formula & symmetry & system & functional & remark & formation energy [eV] \\
\hline
Al$_{3}$Ga$_{5}$N$_{4}$P$_{4}$ & R3m, no. 160 & $\mathrm{Ga_{Al}}$ (q = 0) (next to 3 N and 1 P), 48-atom cell, chemical potentials of the pure elements & DFT-LDA & doubtful: it includes the strain energy of another functional's geometry & 1.13 \\
Bi$_{2}$PdY$_{6}$ & P31m, no. 157 & $\mathrm{V_{Bi}}$ (q = 0), 27-atom cell, chemical potentials of the pure elements & HSE06 hybrid DFT & doubtful: it includes the strain energy of another functional's geometry & 3.59 \\
GeSn & P-4m2, no. 115 & $\mathrm{V_{Ge}}$ (q = 0) (next to 4 Sn), Ge-rich environment, 32 atoms per supercell & GGA-PBEsol & doubtful & 0.79 \\
Al$_{7}$AsGaP$_{7}$ & Cm, no. 8 & $\mathrm{V_{P}}$ (q = 0) (site 7 of 7), 32-atom cell, chemical potentials of the pure elements & r²SCAN+D3(BJ)-ATM & - & 4.19 \\
Cu$_{2}$LuSi$_{2}$ & I4/mmm, no. 139 & $\mathrm{V_{Si}}$ (q = 0), 25-atom cell, chemical potentials of the pure elements & HSE06 hybrid DFT & doubtful: it includes the strain energy of another functional's geometry & 1.94 \\
Hf4InC2As & P-6m2 & neutral In interstitial, 32-atom cell, from the pure elements & SCAN+rVV10 & doubtful: it includes the strain energy of another functional's geometry & 1.55 \\
Br$_{2}$GeIRb & P2$_{1}$/m, no. 11 & $\mathrm{I_{Ge}}$ (q = 0), 30-atom cell, chemical potentials of the pure elements & GGA-PBEsol & - & 1.46 \\
La2RuPd & Fm-3m & neutral Pd-on-La antisite, 32-atom cell, from the pure elements & WC & doubtful: it includes the strain energy of another functional's geometry & 2.04 \\